Computed values

- HfS2 (R-3m), electrons: HSE06+SOC Seebeck coefficient S at T = 600 K and doping concentration 1e+18 cm⁻³ -630 uV/K, Seebeck coefficient S at T = 600 K and doping concentration 1e+19 cm⁻³ -433 uV/K, Seebeck coefficient S at T = 600 K and doping concentration 1e+20 cm⁻³ -240 uV/K, Seebeck coefficient S at T = 600 K and doping concentration 1e+21 cm⁻³ -86 uV/K
- LaCO (C2/m), hole-type charge carriers: r2SCAN+SOC Seebeck coefficient S at T = 600 K and doping concentration 1e+18 cm⁻³ 749 uV/K, Seebeck coefficient S at T = 600 K and doping concentration 1e+19 cm⁻³ 551 uV/K, Seebeck coefficient S at T = 600 K and doping concentration 1e+20 cm⁻³ 354 uV/K, Seebeck coefficient S at T = 600 K and doping concentration 1e+21 cm⁻³ 166 uV/K